{"formula": "CdAlF5", "sg": "Immm", "case": "on the lattice of CuAlF5", "xc": "HSE06+BSE", "binding energy E_b of the lowest-energy direct exciton [eV]": 1.898, "reflectance at 589 nm [%]": 3.420, "optical constant n at 589 nm": 1.454}